Calculated properties

1. wurtzite AlN in P63mc, vacancy of N, charge -2, spin 1/2, about Cs symmetry, nucleus: Al with 3 N at 1.93 to 1.96 Å, 2.74 Å from the atom with the most spin: r2SCAN on HSE06 geometries (remark: rough, as it's sensitive to the k-mesh; the isotropic part lacks core polarization) ²⁷Al isotropic hyperfine coupling constant 73.1 MHz, axial part b of the aluminum-27 hyperfine interaction (A∥ = A_iso + 2b) -8.42 MHz
2. alpha-Al₂O₃, vacancy-C pair (V_O–C_Al), charge 0, spin 1/2, about C1 symmetry, nucleus: Al with 6 O at 1.81 to 2.03 Å, 2.4 Å from the atom with the most spin: HSE (remark: this charge is never the stable one; the isotropic part lacks core polarization) ²⁷Al isotropic hyperfine coupling constant 19.1 MHz, axial part b of the aluminum-27 hyperfine interaction (A∥ = A_iso + 2b) 1.19 MHz